DFT results

Compound & Space group & Theory & Result \\
\hline
V2OF5 & P1 & r²SCAN+U & V RMS displacement per axis at 0 K 0.038 Å; O RMS displacement per axis at 0 K 0.060 Å; F RMS displacement per axis at 0 K 0.063 Å \\
MnGaNbO6 & P42nm & r²SCAN+U & Mn RMS displacement per axis at 0 K 0.034 Å; Ga RMS displacement per axis at 0 K 0.037 Å; Nb RMS displacement per axis at 0 K 0.033 Å; O RMS displacement per axis at 0 K 0.052 Å \\
InAl$_{4}$S$_{7}$ & #31 & r²SCAN & In RMS displacement per axis at 0 K 0.049 Å; Al RMS displacement per axis at 0 K 0.053 Å; S RMS displacement per axis at 0 K 0.056 Å \\
Mg2TeSe & Cm & r²SCAN+rVV10 & Mg RMS displacement per axis at 0 K 0.062 Å; Te RMS displacement per axis at 0 K 0.044 Å; Se RMS displacement per axis at 0 K 0.047 Å \\
ZnIn$_{2}$Se$_{2}$S$_{2}$ & #1 & r²SCAN+rVV10 & Zn RMS displacement per axis at 0 K 0.050 Å; In RMS displacement per axis at 0 K 0.042 Å; Se RMS displacement per axis at 0 K 0.044 Å; S RMS displacement per axis at 0 K 0.053 Å \\
AuF$_{4}$ & #43 & r²SCAN & Au RMS displacement per axis at 0 K 0.035 Å; F RMS displacement per axis at 0 K 0.071 Å \\
La(CO3)(OH) & P212121 & r²SCAN & La RMS displacement per axis at 0 K 0.034 Å; H RMS displacement per axis at 0 K 0.147 Å; C RMS displacement per axis at 0 K 0.052 Å; O RMS displacement per axis at 0 K 0.064 Å \\
GaGeAsSe & #156 & r²SCAN+rVV10 & Ga RMS displacement per axis at 0 K 0.045 Å; Ge RMS displacement per axis at 0 K 0.043 Å; As RMS displacement per axis at 0 K 0.044 Å; Se RMS displacement per axis at 0 K 0.044 Å \\
Mn$_{3}$VO$_{8}$ & #36 & r²SCAN+U & Mn RMS displacement per axis at 0 K 0.035 Å; V RMS displacement per axis at 0 K 0.038 Å; O RMS displacement per axis at 0 K 0.051 Å \\
PdS$_{2}$O$_{7}$ (palladium(II) disulfate) & #14 & r²SCAN & Pd RMS displacement per axis at 0 K 0.039 Å; S RMS displacement per axis at 0 K 0.043 Å; O RMS displacement per axis at 0 K 0.064 Å \\
MgRh$_{2}$IrO$_{6}$ & #146 & r²SCAN & Mg RMS displacement per axis at 0 K 0.048 Å; Rh RMS displacement per axis at 0 K 0.029 Å; Ir RMS displacement per axis at 0 K 0.024 Å; O RMS displacement per axis at 0 K 0.049 Å \\
NbOF3 & Cmcm & r²SCAN+rVV10 & Nb RMS displacement per axis at 0 K 0.034 Å; O RMS displacement per axis at 0 K 0.061 Å; F RMS displacement per axis at 0 K 0.068 Å \\
Te2Se & P63mc & r²SCAN+rVV10 & Te RMS displacement per axis at 0 K 0.044 Å; Se RMS displacement per axis at 0 K 0.049 Å \\
PtO$_{2}$(O$_{2}$) & #12 & r²SCAN+rVV10 & Pt RMS displacement per axis at 0 K 0.027 Å; O RMS displacement per axis at 0 K 0.082 Å \\
beta-gallium(III) selenide & - & r²SCAN & Ga RMS displacement per axis at 0 K 0.045 Å; Se RMS displacement per axis at 0 K 0.045 Å \\
NiV(PO$_{4}$)$_{2}$ & #11 & r²SCAN+U & Ni RMS displacement per axis at 0 K 0.041 Å; V RMS displacement per axis at 0 K 0.037 Å; P RMS displacement per axis at 0 K 0.039 Å; O RMS displacement per axis at 0 K 0.055 Å \\
RbAs & #19 & r²SCAN+rVV10 & Rb RMS displacement per axis at 0 K 0.058 Å; As RMS displacement per axis at 0 K 0.049 Å \\
Nd$_{2}$(C$_{3}$H$_{2}$O$_{6}$)$_{3}$·6H$_{2}$O & #155 & r²SCAN+rVV10 & Nd RMS displacement per axis at 0 K 0.034 Å; H RMS displacement per axis at 0 K 0.137 Å; C RMS displacement per axis at 0 K 0.055 Å; O RMS displacement per axis at 0 K 0.072 Å \\
MnGa$_{2}$TeSe$_{3}$ & #1 & r²SCAN+rVV10 & Mn RMS displacement per axis at 0 K 0.051 Å; Ga RMS displacement per axis at 0 K 0.045 Å; Te RMS displacement per axis at 0 K 0.041 Å; Se RMS displacement per axis at 0 K 0.045 Å \\
Na4BeAlSi4O12Cl & I-4 & r²SCAN & Na RMS displacement per axis at 0 K 0.068 Å; Be RMS displacement per axis at 0 K 0.059 Å; Al RMS displacement per axis at 0 K 0.044 Å; Si RMS displacement per axis at 0 K 0.041 Å; O RMS displacement per axis at 0 K 0.059 Å; Cl RMS displacement per axis at 0 K 0.067 Å \\
InGa$_{2}$F$_{9}$ & #150 & r²SCAN & In RMS displacement per axis at 0 K 0.035 Å; Ga RMS displacement per axis at 0 K 0.037 Å; F RMS displacement per axis at 0 K 0.063 Å \\
Cd$_{3}$Zn$_{2}$TeSe$_{4}$ & #44 & r²SCAN+rVV10 & Cd RMS displacement per axis at 0 K 0.048 Å; Zn RMS displacement per axis at 0 K 0.050 Å; Te RMS displacement per axis at 0 K 0.043 Å; Se RMS displacement per axis at 0 K 0.045 Å \\
Mg$_{4}$HgS$_{5}$ & #160 & r²SCAN & Mg RMS displacement per axis at 0 K 0.060 Å; Hg RMS displacement per axis at 0 K 0.048 Å; S RMS displacement per axis at 0 K 0.055 Å \\
Zn$_{2}$MnSe$_{3}$ & #9 & r²SCAN & Zn RMS displacement per axis at 0 K 0.049 Å; Mn RMS displacement per axis at 0 K 0.051 Å; Se RMS displacement per axis at 0 K 0.043 Å \\